Simulation summary

r2SCAN predicts that substitutional As on the Sb site (9-fold site) in BaPd6Sb4 (P-6m2, No. 187) (substitution level 1/12) has an energy of substitution of 0.42 eV.
PBEsol gives CdS2Sn (P63mc, No. 186) a CBM effective mass of 0.31 m_e.
r2SCAN+rVV10 predicts that a neutral Sc-on-Mg antisite in MgNiPdSc (F-43m, No. 216) (cell size N_atoms = 32) has an electronic density of states near the Fermi level (within about 0.4 eV) of 0.592 states/eV per atom.
PBEsol gives Co2Ni (I4/mmm, No. 139) a lowest Γ-point phonon frequency excluding acoustic modes (imaginary reported as negative) of 181.5 cm-1.
PBEsol predicts that substitutional Sb on the Ag site in AgTi2 (I4/mmm, No. 139) (substitution level 1/9) has an energy of substitution of -0.66 eV.
PBEsol+U predicts that CNaNpO5 (Pmn21, No. 31) has a maximum spin magnetic moment on a single atom of 1.540 μ_B.
HISS gives the (100) surface plane of GeLaRu (P4/nmm, No. 129) (t_film = 12.9 Å) a work function of 3.16 eV.
r2SCAN predicts that AsIrLaPRu (C2221, No. 20) has a calculated VBM–CBM gap of 0.00 eV.
PBEsol predicts that Nb3W4 (R-3m, No. 166) has an average volume per atom of 16.3 Å3/atom.
HSE06 predicts that CaFeNP (P4/nmm, No. 129) (remark: doubtful: it includes the strain energy of another functional's geometry) has a formation energy from the elements of -0.69 eV/atom.
rVV10 gives HfN4Ti5V2 (Pm, No. 6) (remark: doubtful: it includes the strain energy of another functional's geometry) a formation energy from the elements of -1.18 eV/atom.
r2SCAN+rVV10 gives substitutional Co on the Ni site in O1-NiO2 (substitution level 1/18) a net μ_spin per cell of 1 μ_B and a maximum spin magnetic moment on a single atom of 0.838 μ_B.
r2SCAN+SOC predicts that CGe5Si2 (Cm, No. 8) has an electronic density of states near the Fermi level (within about 0.4 eV) of 0.053 states/eV per atom.
MGGAC predicts that the (11-20) surface plane of CdS2Te2Zn3 (P3m1, No. 156) (t_film = 6.2 Å) has a VBM depth below vacuum of 6.12 eV.
LDA predicts that AlCuNi (Cmcm, No. 63) (remark: doubtful: it includes the strain energy of another functional's geometry) has a formation energy from the elements of -0.43 eV/atom.
PBEsol gives a (10-11)-oriented slab of SnV (ca. 8 Å thick, outermost tin exchanged for indium) a ⟨dNN⟩ of 2.574 Å, a thickness between the outermost atoms of 6.093 Å and a distance from a substituted site to the nearest host atom in the film of 2.791 Å.
HSE06 gives Ta substituting for Cd in ilmenite CdSnO3 (R-3) (1 in 8) a calculated widest band gap in the vicinity of the Fermi level of 1.486 eV and a calculated HOMO-LUMO gap of 0.000 eV. Measurements on undoped CdSnO3 (ilmenite, R-3) find a band gap of 3.07 eV.
DD-RSH-CAM predicts that substitutional Pb on the Sn site (site 4 of 4) in PtS9SeSn4 (Cm, No. 8) (25% Pb substitution) has a calculated widest band gap in the vicinity of the Fermi level of 1.579 eV and a calculated HOMO-LUMO gap of 1.579 eV.
BEEF-vdW predicts that neutral interstitial Ar in AlC2GeNb4 (P-6m2, No. 187) (cell size N_atoms = 32) has an electronic density of states near the Fermi level (within about 0.4 eV) of 0.451 states/eV per atom.
PBEsol predicts that a (110) film of WRu3Al2 (about 8 Å thick ({110} on the underlying cubic axes)) has a lattice parameter a of 4.243 Å, a b-axis lattice constant of 9.113 Å, a ⟨dNN⟩ of 2.547 Å and a thickness between the outermost atoms of 6.502 Å.
r2SCAN+SOC predicts that AuBr3K (C2/m, No. 12) (remark: doubtful: it includes the strain energy of another functional's geometry) has a formation energy from the elements of -1.07 eV/atom.
PET-MAD-S 1.6+D3(BJ) (machine-learned potential) gives Ag3As2Rb3 (R-3m, No. 166) an average volume per atom of 29.1 Å3/atom.
PET-MAD-S 1.6 (machine-learned potential) predicts that Mo5Nb3Ti (Imm2, No. 44) has an average volume per atom of 16.6 Å3/atom.
r2SCAN predicts that a neutral O-site vacancy (next to 1 Hf and 1 Zr) in Ba3Hf2O9Zr (P-3m1, No. 164) (45-atom host supercell, chemical potentials taken from the elemental phases) has a formation energy E_f of 7.07 eV.